Computed values

With LDA, we obtain for Ga2SSe2 (I4_1md) a formation energy of -0.6 eV per atom.
With LDA, we obtain for ZnAg2CdBa (F222) (remark: doubtful: it includes the strain energy of another functional's geometry) a formation energy of -0.1 eV per atom.
Calculations on BaLaCd2Sn2 (P-3m1) with MACE-MPA-0 (machine-learned potential) yield a formation energy of -0.6 eV per atom.
Calculations on Cs2CaGeCl6 (Fm-3m) with PET-MAD-S 1.6 (machine-learned potential) yield a formation energy of -2.1 eV per atom.